First-principles data

Q: What does DFT (PBE) give for SnGeSi2O8 [C2] (-1% uniaxial strain along [100]) (remark: doubtful)?
A: The reciprocal of the direction-averaged inverse hole effective mass is 3.533 m0.

Task: estimate the SevenNet-l3i5 (machine-learned potential) result for trigonal Bi2YLuO6 [P3m1] (remark: without LO-TO splitting).
Answer: highest-frequency Γ mode without LO–TO splitting 492 1/cm

Q: What does DFT (PBE) give for A15 Nb3Sb?
A: The lowest Γ-point phonon frequency excluding acoustic modes (imaginary reported as negative) is 100.0 1/cm.

Task: estimate the DFT (LDA) result for rhombohedral InBAs2 [R3m].
Answer: cell volume per atom 20.0 Å³/atom